When AlCa₂O₆Ta (P2₁/c) (absolute temperature 600 K) is calculated with r²SCAN, the lattice thermal conductivity within one 100 nm grain (a) is 3.1 W/(m K), the lattice thermal conductivity within one 100 nm grain (b) is 2.9 W/(m K) and the lattice thermal conductivity within one 100 nm grain (c) is 3.0 W/(m K). When AlPdY₄ (F-43m) is calculated with r²SCAN, the superconducting gap is 0.16 meV, the gap spread is 14 %, the London penetration depth is 150 nm, the coherence length is 150 nm, the Sommerfeld coefficient with phonon enhancement is 19 mJ/(K² mol of formula units) and the states of both spins at Fermi level is 0.87 per eV per atom. When BiLiO₄Pd₂ (P4/nmm) (absolute temperature 600 K) is calculated with r²SCAN, the frequency below which heat is carried (50%) is 42 cm-1 and the frequency below which heat is carried (90%) is 147 cm-1. We ran r2SCAN+rVV10 on In₂MgSe₄ (R-3m) (absolute temperature 300 K) and found that its frequency below which heat is carried (50%) is 44 cm-1 and its frequency below which heat is carried (90%) is 80 cm-1.